Simulation summary

the reaction MgCl(SH)(g) + e⁻ → Mg(SH)⁻(g) + Cl(g) was studied in r2SCAN-D4//ωB97X-D3(BJ) (remark: not checked against measurements), where its thermochemical reaction threshold ΔE(0 K) equals 3.46 eV. the gas-phase dissociative electron attachment e⁻ + SiMe(SiH3) → Si(SiH3) + CH3⁻ was studied in PBE0-D3(BJ)//ωB97X-D3(BJ) (remark: not checked against measurements), where its thermochemical reaction threshold ΔE(0 K) equals 3.05 eV. Within r2SCAN-D4//ωB97X-D3(BJ), the gas-phase dissociative ionization e⁻ + Si(OH)(OMe)3 → Si(OH)(OMe)2 + OCH3⁺ (rearranged) + 2 e⁻ (remark: not checked against measurements) is found to have a thermochemical reaction threshold ΔE(0 K) of 12.39 eV. Within CCSD(T)//ωB97X-D3(BJ), the gas-phase dissociative electron attachment e⁻ + TaHF2 → TaF2⁻ + H (remark: not checked against measurements; a ground state's spin is unsure) is found to have a thermochemical reaction threshold ΔE(0 K) of 1.67 eV. Within ωB97M-V//ωB97X-D3(BJ), the gas-phase dissociative ionization e⁻ + ZrF3(NMe2) → ZrF2(NMe2)⁺ + F + 2 e⁻ (remark: not checked against measurements) is found to have a thermochemical reaction threshold ΔE(0 K) of 13.33 eV. Within CCSD(T)//ωB97X-D3(BJ), the gas-phase electron-impact dissociative ionization CHF2CF2CH2F + e⁻ → CH2F⁺ + CHF2CF2 + 2e⁻ (parent molecule: 1,1,2,2,3-pentafluoropropane) is found to have a thermochemical reaction threshold ΔE(0 K) of 13.07 eV. the gas-phase dissociative electron attachment e⁻ + IrF(CO)3 → Ir(CO)3 + F⁻ was studied in B2GP-PLYP-D3(BJ)//ωB97X-D3(BJ) (remark: not checked against measurements), where its thermochemical reaction threshold ΔE(0 K) equals 1.28 eV. the gas-phase EI fragmentation pathway NiI(NH2) + e⁻ → [NiI]⁺ + NH2 + 2e⁻ was studied in CCSD(T)//ωB97X-D3(BJ) (remark: not checked against measurements; a ground state's spin is unsure), where its thermochemical reaction threshold ΔE(0 K) equals 11.60 eV. Within CCSD(T)//ωB97X-D3(BJ), the gas-phase ion-pair formation e⁻ + InMe2Br → InMeBr⁺ + CH3⁻ + e⁻ (remark: not checked against measurements) is found to have a thermochemical reaction threshold ΔE(0 K) of 9.45 eV. Within B2GP-PLYP-D3(BJ)//ωB97X-D3(BJ), the gas-phase dissociative ionization e⁻ + ZnEt2(AsH3) → ZnEt2⁺ + AsH3 + 2 e⁻ (remark: not checked against measurements) is found to have a thermochemical reaction threshold ΔE(0 K) of 8.22 eV. Within ωB97M-V//ωB97X-D3(BJ), the gas-phase dissociative ionization e⁻ + CF3CH=CF2 → CF3CHCF⁺ (rearranged) + F + 2 e⁻ (parent molecule: 1,1,3,3,3-pentafluoropropene) is found to have a thermochemical reaction threshold ΔE(0 K) of 12.39 eV. Within PBE0-D3(BJ)//ωB97X-D3(BJ), the gas-phase dissociative ionization e⁻ + Ir(C5Me5)(cod) → Ir(cod)⁺ + C5Me5 + 2 e⁻ (cod: 1,5-cyclooctadiene) (remark: not checked against measurements) is found to have a thermochemical reaction threshold ΔE(0 K) of 10.78 eV.